First-principles data

Formula, Symmetry, System, Theory, Result
4H-CSi, -, "B_C-Fᵢ complex, 4H polytype, charge +1, Cs symmetry, local vibrational mode: the 2nd highest of 2, in a phonon gap", DFT-r2SCAN, mode kinetic energy fraction on the defect F 0.27; mode kinetic energy fraction on the defect B 0.17; mode KE fraction on one Si (1.92 Å from defect B) 0.12; mode KE fraction on one Si (1.67 Å from defect F) 0.10; mode KE fraction on one Si (1.91 Å from defect B) 0.06; inclination to the c axis of the motion of the fluorine atom in the defect 2 °
diamond-cubic Ge, Fd-3m, "C on Ge's site next to N on Ge's site, at the measured lattice, charge -3, C1 symmetry, local vibrational mode: the highest of 5, mainly a stretch of C-N", DFT-r2SCAN, mode kinetic energy fraction on the defect N 0.51; mode kinetic energy fraction on the defect C 0.49; angle between ⟨110⟩ and the displacement of the defect N atom 20 °